Calculated properties

According to BEEF-vdW, Ti_Zr (next to 2 N and 2 Ru) in Zr4RuN2 [Cmcm] (sublattice concentration 1/16) (remark: doubtful: it includes the strain energy of another functional's geometry) has a substitution energy of 0.31 eV.

At the PET-OMat-S (machine-learned potential) level, Pb_Sb in Y4SiSb2 [I-42d] (sublattice concentration 1/8) shows a substitution energy of 1.11 eV.

At the HSE06 level, Zr_Ti in BaTiS4 [C2/c] (sublattice concentration 1/8) shows a substitution energy of -0.61 eV.

According to PET-OMat-S (machine-learned potential), W_Sc in ScNbC2 [P6_3/mmc] (sublattice concentration 1/8) has a substitution energy of -0.53 eV.

According to LDA, Sb_As (site 2 of 5) in BeAs2 [C2/c] (sublattice concentration 1/16) (remark: doubtful: it includes the strain energy of another functional's geometry) has a substitution energy of 0.46 eV.

According to HSE06, As_P in Ti4CP2N [P-3m1] (sublattice concentration 1/8) has a substitution energy of 0.61 eV.

According to r2SCAN, Ca substituting for Mg (site 2 of 2) in Mg2SnSiAs4 [I-4] (1 in 10) has a substitution energy of -0.55 eV.

At the r²SCAN+SOC level, Mg_Zn (site 3 of 3) in Sc4AuZn3 [P4/mmm] (sublattice concentration 1/12) shows a substitution energy of 0.84 eV.

According to HSE06, Au_Pt (6-fold site) in Ba3Pt7Ga2 [C2/m] (sublattice concentration 1/21) (remark: doubtful: it includes the strain energy of another functional's geometry) has a substitution energy of 0.36 eV.

According to AM05, Se_P (next to 4 In) in In4AlP4Sb [I-4m2] (sublattice concentration 1/12) (remark: doubtful: it includes the strain energy of another functional's geometry) has a substitution energy of 0.20 eV.

According to rVV10, Sn_As (site 1 of 3) in ScAs3S6 [P2_1/m] (sublattice concentration 1/12) has a substitution energy of -0.39 eV.

According to LDA, Cd substituting for Sn in SnSb2Te4 [R-3m] (1 in 4) (remark: doubtful: it includes the strain energy of another functional's geometry) has a substitution energy of 0.11 eV.